Relaxed structures from a DFT study of Ta(CH3)3Cl2 adsorbed on Al-terminated Al3Ta(110) precovered with 17.9 Ta per nm²

They can include metastable forms and reference structures, such as a clean host or a free molecule. Learned potentials proposed many of the starting structures, and made any amorphous part.

A slab (Al66C3Cl2H9Ta44), relaxed in rev-vdW-DF2 with the first 48 atoms held:
124
Lattice="10.8783 0 0 -2.7196 12.8247 0 0 0 30" pbc="T T F"
Al 1.36 2.138 6
Al 4.079 2.138 6
Al 6.799 2.138 6
Al 9.518 2.138 6
Al -1.36 6.412 6
Al 1.36 6.412 6
Al 4.079 6.412 6
Al 6.799 6.412 6
Al -1.36 10.687 6
Al 1.36 10.687 6
Al 4.079 10.687 6
Al 6.799 10.687 6
Al 0 0 7.36
Ta 2.72 0 7.36
Al 5.439 0 7.36
Ta 8.159 0 7.36
Ta 0 4.275 7.36
Al 2.72 4.275 7.36
Ta 5.439 4.275 7.36
Al 8.159 4.275 7.36
Al 0 8.55 7.36
Ta 2.72 8.55 7.36
Al 5.439 8.55 7.36
Ta 8.159 8.55 7.36
Al 1.36 2.138 8.72
Al 4.079 2.138 8.72
Al 6.799 2.138 8.72
Al 9.518 2.138 8.72
Al -1.36 6.412 8.72
Al 1.36 6.412 8.72
Al 4.079 6.412 8.72
Al 6.799 6.412 8.72
Al -1.36 10.687 8.72
Al 1.36 10.687 8.72
Al 4.079 10.687 8.72
Al 6.799 10.687 8.72
Ta 0 0 10.079
Al 2.72 0 10.079
Ta 5.439 0 10.079
Al 8.159 0 10.079
Al 0 4.275 10.079
Ta 2.72 4.275 10.079
Al 5.439 4.275 10.079
Ta 8.159 4.275 10.079
Ta 0 8.55 10.079
Al 2.72 8.55 10.079
Ta 5.439 8.55 10.079
Al 8.159 8.55 10.079
Al -1.36 6.413 11.445
Al 1.362 6.415 11.438
Al 4.077 6.402 11.447
Al -1.357 10.683 11.421
Al 1.363 10.69 11.44
Al 6.804 10.685 11.435
Al 1.361 2.146 11.527
Al 4.065 2.135 11.472
Al 6.798 2.137 11.456
Al 9.527 2.147 11.454
Al 6.797 6.405 11.45
Al 4.088 10.693 11.45
Al 0.02 0.031 12.749
Al 5.442 0.015 12.789
Ta 8.183 0.006 12.82
Al 2.701 4.247 12.833
Ta -0.004 4.318 12.782
Ta 5.424 4.266 12.817
Al 8.161 4.27 12.788
Al 0.007 8.55 12.766
Al 5.447 8.534 12.781
Ta 8.159 8.537 12.776
Ta 2.732 8.553 12.779
Ta -0.001 12.795 12.791
Al -1.385 10.634 14.133
Al 6.785 2.133 14.219
Al 9.594 2.158 14.19
Al 4.103 6.433 14.201
Al 6.784 6.401 14.23
Al 9.463 6.444 14.201
Al 1.366 6.481 14.193
Al 6.753 10.635 14.162
Al 1.391 10.661 14.165
Al 4.08 10.701 14.211
Al 3.979 2.137 14.255
Al 1.354 2.124 15.206
Ta 8.074 12.664 15.409
Ta 5.474 0.02 15.49
Ta 8.108 4.23 15.508
Ta -0.027 8.574 15.486
Ta 5.425 8.554 15.5
Ta -0.029 4.461 15.588
Ta 2.723 4.459 15.603
Ta 2.703 8.572 15.64
Ta 0 12.606 15.609
Ta 8.12 0.03 15.733
Ta 5.433 4.255 15.719
Ta 8.137 8.595 15.665
Ta 9.829 2.051 16.925
Ta 6.947 6.33 17.046
Ta -1.279 6.543 17.037
Ta 4.121 10.609 17.037
Ta 3.643 2.088 17.059
Ta 6.738 2.144 17.054
Ta 4.194 6.564 17.145
Ta -1.32 10.49 17.142
Ta 1.433 10.731 17.063
Ta 6.868 10.796 17.067
Ta 1.472 6.489 17.161
Ta 1.263 0.591 17.7
Ta 1.285 3.354 17.825
Ta 3.654 4.47 18.91
Cl 5.194 2.324 19.087
C 2.825 6.729 19.13
Cl 5.826 6.106 19.233
H 1.741 7.055 19.236
H 3.399 7.657 19.31
H 0.509 4.019 19.697
C 1.597 3.98 20.022
H 2.986 6.157 20.082
H 1.686 3.07 20.634
H 1.63 4.831 20.713
C 4.184 4.324 21.105
H 5.276 4.286 21.249
H 3.772 3.389 21.524
H 3.814 5.142 21.749

A slab (Al66C3Cl2H9Ta44), relaxed in rev-vdW-DF2 with the first 48 atoms held:
124
Lattice="10.8783 0 0 -2.7196 12.8247 0 0 0 30" pbc="T T F"
Al 1.36 2.138 6
Al 4.079 2.138 6
Al 6.799 2.138 6
Al 9.518 2.138 6
Al -1.36 6.412 6
Al 1.36 6.412 6
Al 4.079 6.412 6
Al 6.799 6.412 6
Al -1.36 10.687 6
Al 1.36 10.687 6
Al 4.079 10.687 6
Al 6.799 10.687 6
Al 0 0 7.36
Ta 2.72 0 7.36
Al 5.439 0 7.36
Ta 8.159 0 7.36
Ta 0 4.275 7.36
Al 2.72 4.275 7.36
Ta 5.439 4.275 7.36
Al 8.159 4.275 7.36
Al 0 8.55 7.36
Ta 2.72 8.55 7.36
Al 5.439 8.55 7.36
Ta 8.159 8.55 7.36
Al 1.36 2.138 8.72
Al 4.079 2.138 8.72
Al 6.799 2.138 8.72
Al 9.518 2.138 8.72
Al -1.36 6.412 8.72
Al 1.36 6.412 8.72
Al 4.079 6.412 8.72
Al 6.799 6.412 8.72
Al -1.36 10.687 8.72
Al 1.36 10.687 8.72
Al 4.079 10.687 8.72
Al 6.799 10.687 8.72
Ta 0 0 10.079
Al 2.72 0 10.079
Ta 5.439 0 10.079
Al 8.159 0 10.079
Al 0 4.275 10.079
Ta 2.72 4.275 10.079
Al 5.439 4.275 10.079
Ta 8.159 4.275 10.079
Ta 0 8.55 10.079
Al 2.72 8.55 10.079
Ta 5.439 8.55 10.079
Al 8.159 8.55 10.079
Al 4.065 2.132 11.449
Al 1.358 6.417 11.441
Al 4.074 6.412 11.442
Al 6.796 6.405 11.449
Al 9.516 6.408 11.449
Al -1.357 10.682 11.417
Al 1.359 10.684 11.437
Al 6.802 10.691 11.439
Al 1.363 2.148 11.535
Al 6.801 2.135 11.46
Al 9.529 2.148 11.458
Al 4.085 10.691 11.458
Al 0.013 0.035 12.755
Al 5.439 0.003 12.786
Ta 8.178 0.014 12.839
Ta -0.001 4.317 12.787
Al 2.706 4.275 12.796
Ta 5.423 4.271 12.798
Al 8.157 4.257 12.805
Al 0.001 8.537 12.764
Ta 2.726 8.548 12.793
Al 5.438 8.542 12.785
Ta 8.153 8.537 12.775
Ta -0.006 12.785 12.786
Al -1.408 10.624 14.124
Al 4.006 2.14 14.154
Al 6.787 2.138 14.233
Al 9.605 2.162 14.204
Al 4.098 6.443 14.212
Al 6.797 6.407 14.219
Al 9.474 6.442 14.202
Al 1.37 6.467 14.206
Al 1.406 10.637 14.16
Al 6.741 10.645 14.172
Al 4.082 10.683 14.229
Al 1.367 2.099 15.203
Ta 8.075 12.674 15.428
Ta 8.134 4.22 15.536
Ta 2.756 4.394 15.525
Ta 5.432 8.545 15.505
Ta -0.032 8.596 15.48
Ta 2.74 12.797 15.493
Ta -0.004 4.441 15.619
Ta -0.026 12.526 15.607
Ta 8.106 0.104 15.748
Ta 5.438 4.276 15.697
Ta 2.727 8.512 15.711
Ta 8.106 8.592 15.672
Ta 3.755 1.993 16.873
Ta 9.924 2.119 16.962
Ta 9.469 6.534 17.031
Ta 6.621 2.253 17.137
Ta 6.805 6.385 17.057
Ta 1.271 6.539 17.116
Ta 4.079 10.64 17.061
Ta 1.41 10.675 17.08
Ta 6.827 10.82 17.057
Ta 4.021 6.427 17.166
Ta -1.387 10.521 17.153
Ta 1.239 0.593 17.743
Ta 1.456 3.49 17.8
Ta 4.551 3.902 18.651
H 3.192 0.922 18.869
H 7.613 2.784 18.877
C 2.961 2.028 19.062
Cl 2.364 5.526 19.234
H 1.801 2.051 19.346
C 6.566 2.888 19.344
Cl 5.675 6.283 19.255
H 6.433 1.99 19.972
H 6.775 3.729 20.023
H 3.38 2.176 20.071
C 4.418 3.917 20.935
H 3.378 4.041 21.286
H 4.793 2.981 21.387
H 4.997 4.736 21.393

A slab (Al66C3Cl2H9Ta44), relaxed in rev-vdW-DF2 with the first 48 atoms held:
124
Lattice="10.8783 0 0 -2.7196 12.8247 0 0 0 30" pbc="T T F"
Al 1.36 2.138 6
Al 4.079 2.138 6
Al 6.799 2.138 6
Al 9.518 2.138 6
Al -1.36 6.412 6
Al 1.36 6.412 6
Al 4.079 6.412 6
Al 6.799 6.412 6
Al -1.36 10.687 6
Al 1.36 10.687 6
Al 4.079 10.687 6
Al 6.799 10.687 6
Al 0 0 7.36
Ta 2.72 0 7.36
Al 5.439 0 7.36
Ta 8.159 0 7.36
Ta 0 4.275 7.36
Al 2.72 4.275 7.36
Ta 5.439 4.275 7.36
Al 8.159 4.275 7.36
Al 0 8.55 7.36
Ta 2.72 8.55 7.36
Al 5.439 8.55 7.36
Ta 8.159 8.55 7.36
Al 1.36 2.138 8.72
Al 4.079 2.138 8.72
Al 6.799 2.138 8.72
Al 9.518 2.138 8.72
Al -1.36 6.412 8.72
Al 1.36 6.412 8.72
Al 4.079 6.412 8.72
Al 6.799 6.412 8.72
Al -1.36 10.687 8.72
Al 1.36 10.687 8.72
Al 4.079 10.687 8.72
Al 6.799 10.687 8.72
Ta 0 0 10.079
Al 2.72 0 10.079
Ta 5.439 0 10.079
Al 8.159 0 10.079
Al 0 4.275 10.079
Ta 2.72 4.275 10.079
Al 5.439 4.275 10.079
Ta 8.159 4.275 10.079
Ta 0 8.55 10.079
Al 2.72 8.55 10.079
Ta 5.439 8.55 10.079
Al 8.159 8.55 10.079
Al -1.36 6.414 11.441
Al 1.358 6.415 11.421
Al 4.076 6.404 11.428
Al 6.797 6.408 11.45
Al -1.361 10.682 11.433
Al 1.361 10.69 11.448
Al 4.083 10.696 11.443
Al 1.358 2.133 11.529
Al 4.068 2.124 11.467
Al 6.798 2.136 11.457
Al 9.533 2.144 11.465
Al 6.805 10.691 11.453
Al 0.017 0.02 12.793
Al 5.442 0.007 12.808
Ta 8.177 0.017 12.809
Al 2.703 4.232 12.782
Ta 0.001 4.314 12.789
Ta 5.42 4.255 12.813
Al 8.16 4.264 12.784
Ta 8.151 8.547 12.798
Al -0.001 8.554 12.761
Ta 2.727 8.557 12.759
Al 5.442 8.553 12.775
Ta 0.006 12.788 12.787
Al 4.107 6.435 14.141
Al 1.368 6.464 14.132
Al 4.003 2.119 14.247
Al 6.801 2.139 14.236
Al 9.618 2.163 14.225
Al 6.796 6.409 14.214
Al 9.457 6.452 14.17
Al -1.383 10.628 14.178
Al 1.394 10.638 14.204
Al 4.086 10.703 14.189
Al 6.741 10.653 14.226
Al 1.358 2.153 15.161
Ta 8.143 4.284 15.485
Ta 2.756 4.452 15.478
Ta -0.049 8.516 15.479
Ta 5.412 8.487 15.48
Ta 8.146 12.662 15.499
Ta -0.005 4.519 15.614
Ta 2.708 8.491 15.628
Ta 0.041 12.643 15.601
Ta 2.768 12.82 15.557
Ta 8.146 0.105 15.715
Ta 5.456 4.254 15.678
Ta 8.086 8.606 15.738
Ta 3.695 2.146 17.033
Ta 9.919 2.135 17.011
Ta 4.085 6.413 17.04
Ta 4 10.595 16.984
Ta 6.776 2.215 17.102
Ta 6.857 6.292 17.056
Ta -1.364 6.533 17.06
Ta 1.385 6.568 17.148
Ta -1.337 10.489 17.111
Ta 1.302 10.588 17.09
Ta 6.701 10.885 17.176
Ta 1.383 0.776 17.711
Ta 1.371 3.531 17.726
Ta 4.675 12.666 18.636
Cl 5.18 1.754 19.021
C 2.938 10.881 19.007
H 7.574 11.254 18.984
Cl 8.509 2.21 19.052
H 1.794 10.928 19.122
C 6.588 11.688 19.419
H 3.226 9.967 19.558
H 3.118 11.693 19.77
H 7.02 12.56 19.942
H 6.317 10.942 20.184
C 7.201 0.035 20.904
H 6.262 0.517 21.23
H 8.022 0.643 21.318
H 4.527 11.879 21.41

A slab (Al66C3Cl2H9Ta44), relaxed in rev-vdW-DF2 with the first 48 atoms held:
124
Lattice="10.8783 0 0 -2.7196 12.8247 0 0 0 30" pbc="T T F"
Al 1.36 2.138 6
Al 4.079 2.138 6
Al 6.799 2.138 6
Al 9.518 2.138 6
Al -1.36 6.412 6
Al 1.36 6.412 6
Al 4.079 6.412 6
Al 6.799 6.412 6
Al -1.36 10.687 6
Al 1.36 10.687 6
Al 4.079 10.687 6
Al 6.799 10.687 6
Al 0 0 7.36
Ta 2.72 0 7.36
Al 5.439 0 7.36
Ta 8.159 0 7.36
Ta 0 4.275 7.36
Al 2.72 4.275 7.36
Ta 5.439 4.275 7.36
Al 8.159 4.275 7.36
Al 0 8.55 7.36
Ta 2.72 8.55 7.36
Al 5.439 8.55 7.36
Ta 8.159 8.55 7.36
Al 1.36 2.138 8.72
Al 4.079 2.138 8.72
Al 6.799 2.138 8.72
Al 9.518 2.138 8.72
Al -1.36 6.412 8.72
Al 1.36 6.412 8.72
Al 4.079 6.412 8.72
Al 6.799 6.412 8.72
Al -1.36 10.687 8.72
Al 1.36 10.687 8.72
Al 4.079 10.687 8.72
Al 6.799 10.687 8.72
Ta 0 0 10.079
Al 2.72 0 10.079
Ta 5.439 0 10.079
Al 8.159 0 10.079
Al 0 4.275 10.079
Ta 2.72 4.275 10.079
Al 5.439 4.275 10.079
Ta 8.159 4.275 10.079
Ta 0 8.55 10.079
Al 2.72 8.55 10.079
Ta 5.439 8.55 10.079
Al 8.159 8.55 10.079
Al 1.361 6.414 11.429
Al 4.075 6.405 11.444
Al 9.516 6.409 11.442
Al -1.358 10.683 11.429
Al 1.358 10.69 11.436
Al 4.082 10.694 11.442
Al 6.802 10.689 11.433
Al 1.36 2.139 11.524
Al 4.066 2.132 11.47
Al 6.8 2.143 11.462
Al 9.529 2.151 11.462
Al 6.797 6.402 11.459
Al 0.014 0.032 12.775
Al 5.436 0.016 12.783
Ta 8.177 0.018 12.806
Al 2.705 4.244 12.791
Ta -0.002 4.31 12.774
Ta 5.428 4.267 12.837
Al 8.163 4.271 12.817
Al -0.001 8.538 12.759
Al 5.434 8.538 12.774
Ta 8.15 8.533 12.782
Ta 2.723 8.559 12.777
Ta -0.004 12.791 12.796
Al 4.009 2.118 14.247
Al 6.798 2.143 14.247
Al 9.603 2.152 14.226
Al 4.117 6.45 14.195
Al 1.385 6.467 14.169
Al 9.493 6.454 14.186
Al -1.384 10.623 14.153
Al 6.768 10.643 14.158
Al 1.395 10.653 14.156
Al 4.074 10.7 14.191
Al 6.783 6.407 14.264
Al 1.372 2.114 15.155
Ta 2.756 4.413 15.493
Ta 0.023 8.566 15.472
Ta 5.414 8.585 15.481
Ta 8.121 12.659 15.467
Ta 2.726 12.801 15.484
Ta 8.123 4.277 15.592
Ta -0.007 4.451 15.583
Ta 0.003 12.584 15.617
Ta 2.751 8.558 15.668
Ta 8.149 8.551 15.668
Ta 5.429 12.816 15.66
Ta 5.465 4.23 15.751
Ta 3.702 2.123 17.037
Ta 9.874 2.122 17.004
Ta 6.807 10.701 17.039
Ta 4.018 10.784 17.044
Ta 6.907 2.042 17.099
Ta 4.1 6.402 17.069
Ta -1.298 6.469 17.08
Ta 1.392 6.577 17.085
Ta -1.397 10.531 17.149
Ta 1.346 10.594 17.07
Ta 6.911 6.551 17.152
Ta 1.346 0.742 17.73
Ta 1.352 3.493 17.711
Ta 6.693 4.278 18.625
C 8.321 2.363 18.897
H 9.475 2.268 19.004
Cl 5.169 2.142 19.052
C 8.239 6.215 19.074
H 9.379 6.312 19.168
Cl 5.128 6.271 19.299
H 7.974 1.525 19.531
H 8.265 3.243 19.612
H 7.861 7.064 19.673
H 8.137 5.349 19.794
C 6.552 4.115 20.906
H 5.47 4.1 21.129
H 6.965 3.185 21.333
H 6.971 4.956 21.485

A slab (Al66C3Cl2H9Ta44), relaxed in rev-vdW-DF2 with the first 48 atoms held:
124
Lattice="10.8783 0 0 -2.7196 12.8247 0 0 0 30" pbc="T T F"
Al 1.36 2.138 6
Al 4.079 2.138 6
Al 6.799 2.138 6
Al 9.518 2.138 6
Al -1.36 6.412 6
Al 1.36 6.412 6
Al 4.079 6.412 6
Al 6.799 6.412 6
Al -1.36 10.687 6
Al 1.36 10.687 6
Al 4.079 10.687 6
Al 6.799 10.687 6
Al 0 0 7.36
Ta 2.72 0 7.36
Al 5.439 0 7.36
Ta 8.159 0 7.36
Ta 0 4.275 7.36
Al 2.72 4.275 7.36
Ta 5.439 4.275 7.36
Al 8.159 4.275 7.36
Al 0 8.55 7.36
Ta 2.72 8.55 7.36
Al 5.439 8.55 7.36
Ta 8.159 8.55 7.36
Al 1.36 2.138 8.72
Al 4.079 2.138 8.72
Al 6.799 2.138 8.72
Al 9.518 2.138 8.72
Al -1.36 6.412 8.72
Al 1.36 6.412 8.72
Al 4.079 6.412 8.72
Al 6.799 6.412 8.72
Al -1.36 10.687 8.72
Al 1.36 10.687 8.72
Al 4.079 10.687 8.72
Al 6.799 10.687 8.72
Ta 0 0 10.079
Al 2.72 0 10.079
Ta 5.439 0 10.079
Al 8.159 0 10.079
Al 0 4.275 10.079
Ta 2.72 4.275 10.079
Al 5.439 4.275 10.079
Ta 8.159 4.275 10.079
Ta 0 8.55 10.079
Al 2.72 8.55 10.079
Ta 5.439 8.55 10.079
Al 8.159 8.55 10.079
Al 9.533 2.142 11.447
Al -1.36 6.415 11.435
Al 1.357 6.418 11.415
Al 4.076 6.409 11.44
Al -1.359 10.682 11.443
Al 1.362 10.691 11.45
Al 4.082 10.695 11.449
Al 6.804 10.689 11.443
Al 1.356 2.126 11.537
Al 4.068 2.125 11.459
Al 6.795 2.139 11.457
Al 6.793 6.409 11.457
Al 5.44 0.014 12.805
Ta 8.176 0.008 12.799
Al 2.706 4.236 12.757
Ta 0.006 4.315 12.786
Ta 5.418 4.261 12.832
Al 8.156 4.268 12.786
Ta 8.151 8.549 12.79
Al -0.002 8.563 12.761
Ta 2.725 8.563 12.776
Al 5.44 8.56 12.787
Al -2.705 12.822 12.802
Ta 0 12.779 12.792
Al 9.599 2.138 14.147
Al 1.411 6.473 14.122
Al 3.979 2.109 14.207
Al 6.796 2.136 14.223
Al 6.794 6.417 14.226
Al 4.132 6.454 14.176
Al 9.47 6.454 14.155
Al -1.373 10.633 14.21
Al 1.402 10.658 14.207
Al 4.084 10.703 14.218
Al 6.78 10.662 14.213
Al 1.344 2.168 15.239
Ta 2.79 4.424 15.434
Ta 5.461 0.054 15.533
Ta 8.122 4.291 15.498
Ta 0.038 8.49 15.477
Ta 5.448 8.561 15.514
Ta 8.115 12.704 15.542
Ta 0.023 4.572 15.603
Ta 0.002 12.658 15.631
Ta 8.153 0.034 15.701
Ta 5.477 4.186 15.733
Ta 2.777 8.52 15.672
Ta 8.163 8.576 15.699
Ta 9.824 2.268 16.87
Ta 3.665 2.161 16.976
Ta 1.406 10.535 17.037
Ta 6.914 2.073 17.12
Ta 4.044 6.283 17.061
Ta 9.467 6.425 17.078
Ta 6.795 6.452 17.054
Ta 1.386 6.572 17.147
Ta -1.251 10.52 17.105
Ta 4.112 10.73 17.056
Ta 6.812 10.667 17.168
Ta 1.262 0.762 17.83
Ta 1.452 3.665 17.751
Ta 9.192 0.254 18.653
H -0.531 3.302 18.779
C -0.278 2.208 19.063
H 4.277 10.371 19.127
C 5.34 10.797 19.061
Cl -2.298 11.475 19.222
H 0.876 2.228 19.361
Cl 7.066 1.48 19.472
H 5.913 10.034 19.619
H 5.235 11.637 19.794
H 10.16 2.142 20.072
C 9.432 0.138 20.942
H 10.473 0.382 21.219
H 6.521 11.964 21.372
H 8.785 0.847 21.482
